{"formula": "wurtzite aluminium nitride", "sg": "P6_3mc", "case": "B at the Al position adjacent to Si at the Al position, charge 0, spin 1/2, about C1 symmetry, nucleus: Al with 4 N at 1.89 to 1.94 Å, 3.09 Å from the atom with the most spin", "xc": "HSE06", "remark": "the isotropic part lacks core polarization", "isotropic ²⁷Al hyperfine coupling a [MHz]": 29.3, "axial ²⁷Al hyperfine coupling b (A∥ = a + 2b) [MHz]": 1.82}